compound & symmetry & theory & result \\
\hline
orthorhombic Ni$_{2}$RhS$_{4}$ & #74 & r2SCAN & intraband plasma frequency 2.62 eV; Fermi velocity v$_{F}$ (rms) 2.82 ×10⁵ m/s; interconnect figure of merit ρλ 22.1 ×10⁻¹⁶ Ω m²; lowest plasma frequency ω$_{p}$ 2.33 eV; max. plasma freq. 3.08 eV; resistivity–mean free path product along the best axis 15.9 ×10⁻¹⁶ Ω m² \\
Zr3TiC2Se2 & P3m1 & r2SCAN & average Bader volume per Zr atom 12.9 Å3; average Bader volume per Ti atom 9.6 Å3; average Bader volume per C atom 15.2 Å3; average Bader volume per Se atom 23.6 Å3 \\